Calculated properties

PdFeMn [I4mm, #107], shear strain of +2.4% between the [001] and [100] directions | GGA-PBE | electronic DOS in a window of about ±0.4 eV centered on the Fermi energy: 1.152 states/eV per atom | E_strain: 2.368 meV/atom | shearing stress: 2.393 GPa